Calculated properties

At the DFT-r2SCAN level, Mn2Ru3V in P4/mmm (remark: metallic, and in good metals electrons carry most of the heat) shows a K/G of 1.94, a longitudinal sound velocity of 6.25 km s⁻¹, a transverse sound velocity of 3.46 km s⁻¹, an average speed of sound of 3.85 km s⁻¹, a ΘD of 482 K and a minimum lattice thermal conductivity of 1.3 W/(m·K). According to r2SCAN+U, F3RbV in Pm-3m has a K/G of 1.83, a longitudinal sound velocity of 5.45 km s⁻¹, a transverse sound velocity of 3.06 km s⁻¹, an average speed of sound of 3.41 km s⁻¹, a ΘD of 415 K and a minimum lattice thermal conductivity of 1.1 W/(m·K). According to DFT-r2SCAN, Ir6MnMo in P4/mmm (remark: metallic, and in good metals electrons carry most of the heat) has a K/G of 1.56, a longitudinal sound velocity of 5.62 km s⁻¹, a transverse sound velocity of 3.30 km s⁻¹, an average speed of sound of 3.66 km s⁻¹, a ΘD of 450 K and a minimum lattice thermal conductivity of 1.2 W/(m·K). At the DFT-r2SCAN level, BaF6La in P-1 shows a K/G of 2.81, a longitudinal sound velocity of 4.17 km s⁻¹, a transverse sound velocity of 2.05 km s⁻¹, an average speed of sound of 2.30 km s⁻¹, a ΘD of 272 K and a minimum lattice thermal conductivity of 0.73 W/(m·K). According to DFT-r2SCAN, CoNiY2 in P2_1/m (remark: metallic, and in good metals electrons carry most of the heat) has a K/G of 2.71, a longitudinal sound velocity of 4.19 km s⁻¹, a transverse sound velocity of 2.08 km s⁻¹, an average speed of sound of 2.34 km s⁻¹, a ΘD of 255 K and a minimum lattice thermal conductivity of 0.62 W/(m·K). According to DFT-r2SCAN, MgScZn in P-62m (remark: metallic, and in good metals electrons carry most of the heat) has a K/G of 1.80, a longitudinal sound velocity of 5.49 km s⁻¹, a transverse sound velocity of 3.10 km s⁻¹, an average speed of sound of 3.45 km s⁻¹, a ΘD of 380 K and a minimum lattice thermal conductivity of 0.89 W/(m·K). At the DFT-r2SCAN level, BiHO12P4 in P-1 shows a K/G of 1.25, a longitudinal sound velocity of 4.41 km s⁻¹, a transverse sound velocity of 2.74 km s⁻¹, an average speed of sound of 3.02 km s⁻¹, a ΘD of 385 K and a minimum lattice thermal conductivity of 1.0 W/(m·K). According to DFT-r2SCAN, Cu2NiS4Sn in P1 has a K/G of 2.78, a longitudinal sound velocity of 4.90 km s⁻¹, a transverse sound velocity of 2.41 km s⁻¹, an average speed of sound of 2.71 km s⁻¹, a ΘD of 302 K and a minimum lattice thermal conductivity of 0.76 W/(m·K). According to DFT-r2SCAN, AgCuIn2S4 in I-42m has a K/G of 3.21, a longitudinal sound velocity of 4.44 km s⁻¹, a transverse sound velocity of 2.08 km s⁻¹, an average speed of sound of 2.35 km s⁻¹, a ΘD of 246 K and a minimum lattice thermal conductivity of 0.60 W/(m·K). According to DFT-r2SCAN, Mn12P7Y2 in P-6 (remark: metallic, and in good metals electrons carry most of the heat) has a K/G of 1.14, a longitudinal sound velocity of 5.70 km s⁻¹, a transverse sound velocity of 3.62 km s⁻¹, an average speed of sound of 3.98 km s⁻¹, a ΘD of 490 K and a minimum lattice thermal conductivity of 1.2 W/(m·K). At the DFT-r2SCAN level, CaMoON2 in P1 shows a K/G of 1.82, a longitudinal sound velocity of 6.73 km s⁻¹, a transverse sound velocity of 3.79 km s⁻¹, an average speed of sound of 4.22 km s⁻¹, a ΘD of 544 K and a minimum lattice thermal conductivity of 1.5 W/(m·K). According to DFT-r2SCAN, Mn2SiTa in Fm-3m (remark: metallic, and in good metals electrons carry most of the heat) has a K/G of 2.00, a longitudinal sound velocity of 6.34 km s⁻¹, a transverse sound velocity of 3.47 km s⁻¹, an average speed of sound of 3.87 km s⁻¹, a ΘD of 498 K and a minimum lattice thermal conductivity of 1.4 W/(m·K). At the r2SCAN+rVV10 level, NbRuTe in R-3m (remark: metallic, and in good metals electrons carry most of the heat) shows a K/G of 2.02, a longitudinal sound velocity of 3.49 km s⁻¹, a transverse sound velocity of 1.91 km s⁻¹, an average speed of sound of 2.13 km s⁻¹, a ΘD of 223 K and a minimum lattice thermal conductivity of 0.50 W/(m·K). According to DFT-r2SCAN, full-Heusler CrFe2Si has a K/G of 1.54, a longitudinal sound velocity of 8.05 km s⁻¹, a transverse sound velocity of 4.75 km s⁻¹, an average speed of sound of 5.26 km s⁻¹, a ΘD of 710 K and a minimum lattice thermal conductivity of 2.0 W/(m·K). At the DFT-r2SCAN level, Ga4La6Pt13 in Im-3m (remark: metallic, and in good metals electrons carry most of the heat) shows a K/G of 3.38, a longitudinal sound velocity of 3.84 km s⁻¹, a transverse sound velocity of 1.77 km s⁻¹, an average speed of sound of 1.99 km s⁻¹, a ΘD of 218 K and a minimum lattice thermal conductivity of 0.56 W/(m·K). According to r2SCAN+rVV10, Y4SbSe2 in Cmcm (remark: metallic, and in good metals electrons carry most of the heat) has a K/G of 2.60, a longitudinal sound velocity of 4.47 km s⁻¹, a transverse sound velocity of 2.25 km s⁻¹, an average speed of sound of 2.53 km s⁻¹, a ΘD of 253 K and a minimum lattice thermal conductivity of 0.56 W/(m·K).